Simulation summary

[DFT-PBEsol] a 5-atom Mn cluster on bare θ-TaN(0001), ending in Ta, lowest flat-lying form: shortest Mn-Mn internuclear distance in the cluster = 2.25 angstrom, shortest bond length to surface Ta = 2.44 angstrom, q_B(cluster) = -0.78 e, cluster net spin magnetic moment from Hirshfeld analysis = 12.9 μB, adhesion energy relative to the free cluster frozen in its supported geometry (positive = bound) = 14.09 eV